Simulation summary

- AlIn2N4Sc [R3m]: MACE-MPA-0 (machine-learned potential) shear modulus (Hill average) 103.1 GPa, Young's modulus (Hill average) 261.8 GPa, elastic constant C11 346.8 GPa, elastic constant C12 140.4 GPa, elastic constant C13 89.99 GPa, elastic constant C33 374.2 GPa
- YCd2NbO6 [R3]: SevenNet-l3i5+D3(BJ) (machine-learned potential) shear modulus (Hill average) 52.02 GPa, Young's modulus (Hill average) 139.3 GPa, elastic constant C11 242.8 GPa, elastic constant C12 133.5 GPa, elastic constant C13 105.3 GPa, elastic constant C33 163.7 GPa
- F2MnO2Sr2 [I4/mmm]: HSE06 hybrid DFT (remark: not the ground state) shear modulus (Hill average) 60.15 GPa, Young's modulus (Hill average) 151.3 GPa, elastic constant C11 216.3 GPa, elastic constant C12 80.40 GPa, elastic constant C13 54.28 GPa, elastic constant C33 150.4 GPa
- AgF4Y [P4/mmm]: DFT (PBEsol) shear modulus (Hill average) 29.33 GPa, Young's modulus (Hill average) 79.16 GPa, elastic constant C11 154.4 GPa, elastic constant C12 75.78 GPa, elastic constant C13 53.66 GPa
- AgInZr [F-43m]: HSEsol shear modulus (Hill average) 49.84 GPa, Young's modulus (Hill average) 129.6 GPa, elastic constant C11 160.8 GPa, elastic constant C12 81.79 GPa, elastic constant C44 58.22 GPa, Poisson's ratio (Hill average) 0.300
- B3V [R-3m]: PET-OMAD-S (machine-learned potential) shear modulus (Hill average) 192.8 GPa, Young's modulus (Hill average) 452.2 GPa, elastic constant C11 568.4 GPa, elastic constant C12 85.32 GPa, elastic constant C13 137.8 GPa, elastic constant C33 289.8 GPa
- PtRuTi [P6_3/mmc]: PET-OMAD-S (machine-learned potential) shear modulus (Hill average) 64.79 GPa, Young's modulus (Hill average) 177.7 GPa, elastic constant C11 329.2 GPa, elastic constant C12 244.3 GPa, elastic constant C13 131.2 GPa, elastic constant C33 401.3 GPa
- CHfSnZr [P-6m2]: PET-OMAD-S (machine-learned potential) shear modulus (Hill average) 78.88 GPa, Young's modulus (Hill average) 196.4 GPa, elastic constant C11 226.4 GPa, elastic constant C12 74.90 GPa, elastic constant C13 78.55 GPa, elastic constant C33 237.3 GPa
- CdMgTe3Zn [R3m]: SevenNet-l3i5+D3(BJ) (machine-learned potential) shear modulus (Hill average) 12.86 GPa, Young's modulus (Hill average) 35.01 GPa, elastic constant C11 58.79 GPa, elastic constant C12 35.23 GPa, elastic constant C13 28.79 GPa, elastic constant C33 75.34 GPa
- ZnIn2SnP4 [I-42m]: PET-OMat-S (machine-learned potential) shear modulus (Hill average) 34.27 GPa, Young's modulus (Hill average) 86.53 GPa, elastic constant C11 89.76 GPa, elastic constant C12 44.98 GPa, elastic constant C13 46.31 GPa, elastic constant C33 91.70 GPa
- GaGeKS3Se [P1]: PET-OMat-S+D3(BJ) (machine-learned potential) shear modulus (Hill average) 7.62 GPa, Young's modulus (Hill average) 20.53 GPa, Poisson's ratio (Hill average) 0.348, longitudinal speed of sound in a polycrystal 3.239 km/s, transverse speed of sound in a polycrystal 1.565 km/s, elastic Debye temperature 174.1 K
- CuLaSe2 [C2/m]: r2SCAN meta-GGA shear modulus (Hill average) 21.21 GPa, Young's modulus (Hill average) 56.13 GPa, Poisson's ratio (Hill average) 0.323, longitudinal speed of sound in a polycrystal 3.754 km/s, transverse speed of sound in a polycrystal 1.918 km/s
- Al4BiAsSb2 [R3m]: PET-OMAD-S (machine-learned potential) shear modulus (Hill average) 26.95 GPa, Young's modulus (Hill average) 68.75 GPa, elastic constant C11 89.87 GPa, elastic constant C12 31.68 GPa, elastic constant C13 29.06 GPa, elastic constant C33 99.70 GPa
- Ag2Ca3Cu [P4/mmm]: PET-MAD-S 1.6 (machine-learned potential) shear modulus (Hill average) 18.30 GPa, Young's modulus (Hill average) 48.13 GPa, elastic constant C11 63.55 GPa, elastic constant C12 31.14 GPa, elastic constant C13 34.46 GPa, elastic constant C33 62.68 GPa
- Cr3WSb8 [P422]: MACE-MPA-0 (machine-learned potential) shear modulus (Hill average) 35.44 GPa, Young's modulus (Hill average) 89.89 GPa, highest zone-centre vibration of the computed cell 160.0 cm⁻¹, energy of mixing from CrSb2 and WSb2 in the I4/mcm structure -12.47 meV/atom, Poisson's ratio (Hill average) 0.268, longitudinal speed of sound in a polycrystal 3.593 km/s
- Ge4SSeTe2 [R-3m]: PET-MAD-S 1.6 (machine-learned potential) shear modulus (Hill average) 36.70 GPa, Young's modulus (Hill average) 90.29 GPa, elastic constant C11 102.6 GPa, elastic constant C12 29.33 GPa, elastic constant C13 38.55 GPa, elastic constant C33 84.35 GPa
- InP [P4_2/mnm]: r2SCAN meta-GGA shear modulus (Hill average) 23.69 GPa, Young's modulus (Hill average) 63.14 GPa, energy relative to the zinc blende structure 71.97 meV/atom, Poisson's ratio (Hill average) 0.333, Vickers hardness (empirical estimate) 3.577 GPa [experimental value: InP (F-43m): shear modulus 34 GPa, Young's modulus 86 GPa, Poisson's ratio 0.36, Knoop hardness 5.4 GPa]
- AlBe2CuTe4 [I-42m]: PET-OMat-S (machine-learned potential) shear modulus (Hill average) 30.46 GPa, Young's modulus (Hill average) 76.86 GPa, elastic constant C11 79.97 GPa, elastic constant C12 39.03 GPa, elastic constant C13 40.36 GPa, elastic constant C33 84.33 GPa
- ZrLiSi [P-6m2]: PET-OMAD-S (machine-learned potential) shear modulus (Hill average) 71.56 GPa, Young's modulus (Hill average) 171.6 GPa, elastic constant C11 193.0 GPa, elastic constant C12 24.77 GPa, elastic constant C13 66.13 GPa, elastic constant C33 154.6 GPa
- AgBr6Cs2P [Fm-3m]: SevenNet-l3i5 (machine-learned potential) shear modulus (Hill average) 9.40 GPa, Young's modulus (Hill average) 24.98 GPa, elastic constant C11 38.54 GPa, elastic constant C12 17.22 GPa, elastic constant C44 8.64 GPa, Poisson's ratio (Hill average) 0.329
- Al2InP3 [Pmn2_1]: DFT (PBEsol) shear modulus (Hill average) 40.81 GPa, Young's modulus (Hill average) 104.5 GPa, Poisson's ratio (Hill average) 0.281, Vickers hardness (empirical estimate) 6.162 GPa, longitudinal speed of sound in a polycrystal 6.370 km/s
- AlGaMgSe3Te [P1]: DFT (PBEsol) shear modulus (Hill average) 17.78 GPa, Young's modulus (Hill average) 45.40 GPa, Poisson's ratio (Hill average) 0.277, longitudinal speed of sound in a polycrystal 3.647 km/s, transverse speed of sound in a polycrystal 2.026 km/s, elastic Debye temperature 225.1 K
- InOY3 [Pm-3m]: MACE-MPA-0 (machine-learned potential) shear modulus (Hill average) 46.38 GPa, Young's modulus (Hill average) 114.2 GPa, elastic constant C11 126.9 GPa, elastic constant C12 42.61 GPa, elastic constant C44 49.43 GPa, Poisson's ratio (Hill average) 0.231
- Ag2MgSe4Si [Pmn2_1]: PET-MAD-S 1.6 (machine-learned potential) shear modulus (Hill average) 13.69 GPa, Young's modulus (Hill average) 37.43 GPa, Poisson's ratio (Hill average) 0.367, longitudinal speed of sound in a polycrystal 3.669 km/s, transverse speed of sound in a polycrystal 1.681 km/s, elastic Debye temperature 192.8 K